Simulation summary

According to an independent-particle absorption spectrum (r²SCAN, shifted to G0W0's gap), As8O11 (P1) has a birefringence at 230 nm of 0.153, a n at 230 nm of 2.15 and a calculated absorption onset relative to the band gap of 0.18 eV.

According to an independent-particle absorption spectrum (r²SCAN+rVV10, shifted to G0W0's gap), MgTiCl6 (R3) has a birefringence at 230 nm of 0.122, a n at 230 nm of 1.89 and a calculated absorption onset relative to the band gap of 0.00 eV.

At the an independent-particle absorption spectrum (r²SCAN+rVV10, shifted to G0W0's gap) level, MgTeCl6 (P-31c) shows a birefringence at 230 nm of 2.343 and a calculated absorption onset relative to the band gap of 0.11 eV.